DFT (LDA) run on Tl3Pb [P6_3/mmc, hexagonal] finished: lattice constant a = 6.741 Å, lattice constant c = 5.582 Å, density = 12.40 g/cm³, mean distance to the nearest neighbour = 3.359 Å, shortest distance between two atoms = 3.356 Å
LAK run on ordered PbS0.5Se0.5 [P4/mmm, tetragonal], (110) face, 12.0 Å film finished: electron affinity = 2.96 eV